Simulation summary

Compound & Symmetry & Case & experiment & Functional & Remark & Result \\
\hline
HfZn3Mg3O8 & C2/m, No. 12 & - & - & SOGGA & - & direction-averaged optical dielectric constant 4.181; static refractive index n(0) averaged over directions 2.045 \\
PdTl2Br6 & Fm-3m & - & - & DFT-r2SCAN & doubtful & direction-averaged optical dielectric constant 5.844; static refractive index n(0) averaged over directions 2.417 \\
Sr4Sb2O & I4mm, No. 107 & (001) biaxial strain, ε = -1.2% & - & DFT-PBEsol & doubtful & direction-averaged optical dielectric constant 8.743; static refractive index n(0) averaged over directions 2.957 \\
cesium calcium tribromide & P4/mbm, No. 127 & - & - & DFT-r2SCAN & - & direction-averaged optical dielectric constant 2.876; static refractive index n(0) averaged over directions 1.696; birefringence Δn (n_e − n_o) 0.005 \\
wolframite-type indium orthoniobate & - & - & - & DFT-r2SCAN & - & direction-averaged optical dielectric constant 4.836; static refractive index n(0) averaged over directions 2.199 \\
Ba2SrTeS2 & Cm & - & - & DFT-PBEsol & - & direction-averaged optical dielectric constant 5.539; static refractive index n(0) averaged over directions 2.353 \\
Na6K3As2P & Immm, No. 71 & - & - & DFT-PBEsol & doubtful & direction-averaged optical dielectric constant 7.880; static refractive index n(0) averaged over directions 2.807 \\
Mg4GeTe3S2 & Cm, No. 8 & keeping the Mg4GeSe3S2 lattice & - & DFT-PBEsol & doubtful & direction-averaged optical dielectric constant 18.80; static refractive index n(0) averaged over directions 4.336 \\
Si3CO8 & P1, No. 1 & - & - & N12 & - & direction-averaged optical dielectric constant 2.208; static refractive index n(0) averaged over directions 1.486 \\
Ba2SrLu4O9 & R3 & - & - & DFT-PBEsol & - & direction-averaged optical dielectric constant 4.308; static refractive index n(0) averaged over directions 2.075; birefringence Δn (n_e − n_o) 0.027 \\
GaNbF6 & P312, No. 149 & (0001) biaxial strain, ε = +0.8% & - & DFT-PBEsol & - & direction-averaged optical dielectric constant 2.503; static refractive index n(0) averaged over directions 1.582; birefringence Δn (n_e − n_o) 0.053 \\
Al2Cd3Te6 & R3, No. 146 & keeping the Zn3Al2Te6 lattice & - & r2SCAN+D4 & - & direction-averaged optical dielectric constant 7.447; static refractive index n(0) averaged over directions 2.729; birefringence Δn (n_e − n_o) 0.127 \\
BiRb2SbO4 & C2, No. 5 & - & - & DFT-r2SCAN & - & direction-averaged optical dielectric constant 3.577; static refractive index n(0) averaged over directions 1.891 \\
SnGaAlMgAs4 & I-4, No. 82 & - & - & DFT-PBEsol & doubtful & direction-averaged optical dielectric constant 12.05; static refractive index n(0) averaged over directions 3.471 \\
SrSbO2Cl & Cmcm & - & - & GAM & - & direction-averaged optical dielectric constant 3.766; static refractive index n(0) averaged over directions 1.941 \\
TlPbCsCl6 & P312, No. 149 & - & - & DFT-PBEsol & - & direction-averaged optical dielectric constant 3.069; static refractive index n(0) averaged over directions 1.752 \\
ScRbC2S5O & P1, No. 1 & - & - & DFT-r2SCAN & - & direction-averaged optical dielectric constant 4.688; static refractive index n(0) averaged over directions 2.165 \\
SnGe5N8 & Pm & - & - & DFT-r2SCAN & - & direction-averaged optical dielectric constant 5.001; static refractive index n(0) averaged over directions 2.236 \\
Ba4AsCl5 & Immm, No. 71 & - & - & N12 & - & direction-averaged optical dielectric constant 3.705; static refractive index n(0) averaged over directions 1.925 \\
ScPdAs & F-43m & - & - & DFT-PBEsol & doubtful & direction-averaged optical dielectric constant 18.77; lattice thermal conductivity (κ_xx + κ_yy + κ_zz)/3 at 300 K 12.26 W/m-K; isotropic average of the lattice thermal conductivity tensor at 300 K in the absence of isotopic disorder 12.54 W/m-K; static refractive index n(0) averaged over directions 4.332 \\
TiGe3N4O2 & P1 & - & - & DFT-r2SCAN & - & direction-averaged optical dielectric constant 4.220; static refractive index n(0) averaged over directions 2.054 \\
CdZnCa2Ba2S6 & Amm2, No. 38 & - & - & DFT-r2SCAN & - & direction-averaged optical dielectric constant 4.843; static refractive index n(0) averaged over directions 2.201 \\
AlSc2YO6 & R3, No. 146 & - & - & DFT-PBEsol & - & direction-averaged optical dielectric constant 4.156; static refractive index n(0) averaged over directions 2.039; birefringence Δn (n_e − n_o) -0.060 \\
beta-bismuth sesquioxide & - & - & Bi2O3 (P21/c): refractive index = 2.48 (at 580 nm) & DFT-r2SCAN & - & direction-averaged optical dielectric constant 5.717; static refractive index n(0) averaged over directions 2.391; birefringence Δn (n_e − n_o) 0.028 \\